Calculated properties

formula & space group & case & theory & remark & result & experiment \\
\hline
ZrTiGe & P4/nmm & - & rSCAN & doubtful: it includes the strain energy of another functional's geometry & heat of formation -0.82 eV/atom & - \\
Ti4CdAu & Pmmn & 2 + 2 superlattice & hybrid DFT (HSE06) & - & heat of formation -0.19 eV/atom & - \\
LiCu$_2$Pd$_2$In & P$\bar{4}$m2 & SL with (m, n) = (2, 2) & DFT (r2SCAN) & - & V/N 15.6 Å³/atom & - \\
AgPtB & P-3m1 & 4 + 4 superlattice & AM05 & doubtful: it includes the strain energy of another functional's geometry & heat of formation 0.25 eV/atom & - \\
Pt$_4$CuAuIn$_2$ & P4/mmm & SL with (m, n) = (1, 1) & DFT (LDA) & - & calculated energy band gap 0.00 eV & - \\
Mg$_2$Cd$_2$Hg$_2$S$_4$TeSe & Cm & SL with (m, n) = (2, 2) & DFT-PBEsol & - & electron band mass 0.10 mₑ & - \\
Sr$_2$SiGeO$_6$ & P4/mmm & SL with (m, n) = (1, 1) & rigid-ion Morse (force field) & - & bulk modulus K 208 GPa & - \\
Sr$_4$CuAuBi$_2$ & P4/mmm & SL with (m, n) = (1, 1) & PBEsol+D3(BJ) & doubtful: it includes the strain energy of another functional's geometry & heat of formation -0.68 eV/atom & - \\
Nb$_4$Co$_6$SiGe & P$\bar{6}$m2 & SL with (m, n) = (2, 2) & MACE-MPA-0 (machine-learned potential) & - & heat of formation -0.39 eV/atom & - \\
CuNiO2 & P-4m2 & 2 + 2 superlattice & DFT-PBEsol & - & calculated energy band gap 0.00 eV & CuNiO2 (phase not stated): band gap = 2.4 eV (sol-gel film, grain size 115 nm) \\
CaCdP & C2/m & - & DFT-PBEsol & - & electron band mass 0.33 mₑ & - \\
ZrTiSiGe & Pmmm & SL with (m, n) = (1, 1) & LAK & - & V/N 17.5 Å³/atom & - \\